Simulation summary

Q: What does ωB97M-V//ωB97X-D3(BJ) give for gaseous Ta(NtBu) (name: (tert-butylimido)tantalum) (remark: spin-contaminated)?
A: The weight of Ta-centered 5d orbitals in the vertical-ionization hole orbital is 82 %, the weight of Ta-centered 6s orbitals in the vertical-ionization hole orbital is 16 % and the hole-orbital RMS radius (vertical ionisation) is 1.4 angstrom.

Q: What does ωB97M-V//ωB97X-D3(BJ) give for gaseous TaMe4 (name: tetramethyltantalum) (remark: a structure keeps a stray imaginary mode)?
A: The weight of Ta-centered 5d orbitals in the vertical-ionization hole orbital is 85 %, the weight of H-centered 1s orbitals in the vertical-ionization hole orbital is 10 % and the hole-orbital RMS radius (vertical ionisation) is 1.5 angstrom.

Q: What does ωB97M-V//ωB97X-D3(BJ) give for gaseous Ta(NEt2)3 (name: tris(diethylamido)tantalum)?
A: The weight of Ta-centered 5d orbitals in the vertical-ionization hole orbital is 65 %, the weight of Ta-centered 6s orbitals in the vertical-ionization hole orbital is 30 % and the hole-orbital RMS radius (vertical ionisation) is 1.7 angstrom.

Task: estimate the ωB97M-V//ωB97X-D3(BJ) result for gaseous TaHCl3 (name: trichlorohydridotantalum).
Answer: weight of Ta-centered 5d orbitals in the vertical-ionization hole orbital 75 %, weight of Cl-centered 3p orbitals in the vertical-ionization hole orbital 18 %, weight of the vertical-ionisation hole orbital outside the span of the occupied free-atom shells 5 % and hole-orbital RMS radius (vertical ionisation) 1.6 angstrom

Q: What does ωB97M-V//ωB97X-D3(BJ) give for gaseous TaMeCl3 (name: trichloro(methyl)tantalum)?
A: The weight of Ta-centered 5d orbitals in the vertical-ionization hole orbital is 72 %, the weight of Cl-centered 3p orbitals in the vertical-ionization hole orbital is 17 %, the weight of the vertical-ionisation hole orbital outside the span of the occupied free-atom shells is 5 % and the hole-orbital RMS radius (vertical ionisation) is 1.6 angstrom.